First-principles data

We ran DFT-PBEsol on SrCuCl$_4$ (space group I4/mcm, #140) and found that its maximum spin magnetic moment on a single atom is 0.467 Bohr magnetons.
We ran DFT-PBEsol on BaCa$_3$Sr$_2$Fe$_2$O$_{12}$ (space group P$\bar{4}$, #81) and found that its maximum spin magnetic moment on a single atom is 2.283 Bohr magnetons.
When Mn at the B position in cubic boron nitride (sublattice concentration 1/27) is calculated with DFT-PBEsol (remark: doubtful: differences from other cells or methods may come from unequal k-meshes, smearings or other settings), the maximum spin magnetic moment on a single atom is 2.833 Bohr magnetons.
We ran DFT-r2SCAN on SrVZnF$_6$ (space group P312, #149) and found that its maximum spin magnetic moment on a single atom is 2.430 Bohr magnetons.
When K$_2$FeNiCl$_6$ (space group C2, #5) is calculated with DFT-HSE06, the maximum spin magnetic moment on a single atom is 3.508 Bohr magnetons.
We ran DFT-PBEsol on the (001) sodium copper trifluoride surface (space group Pnma, #62) (5.4 Å thick) and found that its maximum spin magnetic moment on a single atom is 0.560 Bohr magnetons.
When manganese(II) fluorosulfate (space group P$\bar{3}$, #147) is calculated with r²SCAN+rVV10, the maximum spin magnetic moment on a single atom is 4.437 Bohr magnetons.
We ran r²SCAN+D3(BJ)-ATM on the (11$\bar{2}$0) NaLiCuF$_6$ surface (space group P312, #149) (7.5 Å thick) and found that its maximum spin magnetic moment on a single atom is 1.230 Bohr magnetons.
We ran r²SCAN+rVV10 on Ba3ZrFe2O9 (space group P-3m1) and found that its maximum spin magnetic moment on a single atom is 3.391 Bohr magnetons.
We ran DFT (LDA) on Mg$_2$NiO$_3$ (space group P$\bar{3}$m1, #164) and found that its maximum spin magnetic moment on a single atom is 1.502 Bohr magnetons.
When H2Cu3O2F4 (space group P21/c) is calculated with DFT-r2SCAN (remark: not the ground state), the maximum spin magnetic moment on a single atom is 0.759 Bohr magnetons.
When chromium sulfide chloride (space group Pmmn, #59) is calculated with DFT-HSE06, the maximum spin magnetic moment on a single atom is 2.837 Bohr magnetons.
When Co6AgIrAl8 (space group Pm-3m) is calculated with DFT-r2SCAN (remark: doubtful), the maximum spin magnetic moment on a single atom is 0.725 Bohr magnetons.
We ran HISS on the (001) surface of GdS2 (space group P21/c) (7.8 Å film) and found that its maximum spin magnetic moment on a single atom is 7.004 Bohr magnetons.
We ran vdW-DF-C09 on MoInF$_6$ (space group R$\bar{3}$, #148) and found that its maximum spin magnetic moment on a single atom is 2.392 Bohr magnetons.
When SrNi2TeO6 (space group R3) is calculated with TASK, the maximum spin magnetic moment on a single atom is 1.637 Bohr magnetons.
When Rb$_2$RuI$_6$ (space group Fm$\bar{3}$m, #225) is calculated with PBEsol+SOC, the maximum spin magnetic moment on a single atom is 1.178 Bohr magnetons and the largest orbital moment magnitude on any atom is 0.284 Bohr magnetons.
We ran DFT-r2SCAN on the (010) strontium iron niobate surface (space group P2$_1$/c, #14) (11.1 Å thick) (remark: not the ground state) and found that its maximum spin magnetic moment on a single atom is 3.971 Bohr magnetons.
When the (11$\bar{2}$0) Li$_2$NbVSe$_4$ surface (space group P$\bar{6}$m2, #187) (8.6 Å thick) is calculated with DFT-HSE06 (remark: doubtful), the maximum spin magnetic moment on a single atom is 1.760 Bohr magnetons.
When SrFe2O6 (space group P-31m) is calculated with PBEsol+U+SOC, the maximum spin magnetic moment on a single atom is 2.896 Bohr magnetons and the largest orbital moment magnitude on any atom is 0.013 Bohr magnetons.
When Ba$_2$VS$_4$ (space group P2$_1$/m, #11) is calculated with DFT-HSE06, the maximum spin magnetic moment on a single atom is 1.008 Bohr magnetons.
We ran DFT-r2SCAN on cesium plutonyl chloride (space group C2/m, #12) and found that its maximum spin magnetic moment on a single atom is 2.365 Bohr magnetons.
When Ir at the Pt position in Ra$_2$ScPtO$_6$ (space group Fm$\bar{3}$m, #225) (sublattice concentration 1/4) is calculated with DFT (LDA), the maximum spin magnetic moment on a single atom is 1.068 Bohr magnetons.
When Ti$_2$VSn$_2$S$_{10}$ (space group C2/m, #12) is calculated with r²SCAN+D3(BJ), the maximum spin magnetic moment on a single atom is 1.062 Bohr magnetons.
We ran mTASK on AgCo$_2$GaF$_8$ (space group Cmmm, #65) (remark: not the ground state) and found that its maximum spin magnetic moment on a single atom is 2.853 Bohr magnetons.
When the (11$\bar{2}$0) PbMn$_2$Cl$_6$ surface (space group P$\bar{3}$1m, #162) (6.4 Å thick) is calculated with DFT-PBEsol (remark: doubtful: the result may have an error that comes from the set-up or the analysis), the maximum spin magnetic moment on a single atom is 4.305 Bohr magnetons.
When the (001) VNbO$_4$ surface (space group I4$_1$/a, #88) (5.1 Å thick) is calculated with BEEF-vdW, the maximum spin magnetic moment on a single atom is 1.717 Bohr magnetons.
We ran DFT-HSE06 on CoSeBr (space group Pmmn, #59) and found that its maximum spin magnetic moment on a single atom is 0.015 Bohr magnetons.
We ran DFT-r2SCAN on the (0001) surface of Pd3Ni (space group P63/mmc) (4.4 Å film) and found that its maximum spin magnetic moment on a single atom is 1.253 Bohr magnetons.
When a 2D slab of Mn$_2$NiO$_8$ (space group P$\bar{3}$, #147) (N = 2 layers) is calculated with LDA+U, the maximum spin magnetic moment on a single atom is 1.658 Bohr magnetons.
When the (11$\bar{2}$0) NaTl$_2$CrCl$_6$ surface (space group P$\bar{3}$m1, #164) (6.9 Å thick) is calculated with DFT-r2SCAN, the maximum spin magnetic moment on a single atom is 2.800 Bohr magnetons.
We ran DFT-r2SCAN on a neutral vacancy on the vanadium sublattice in TiVO$_4$ (space group Pmc2$_1$, #26) (supercell of 24 atoms) (remark: doubtful) and found that its maximum spin magnetic moment on a single atom is 0.769 Bohr magnetons.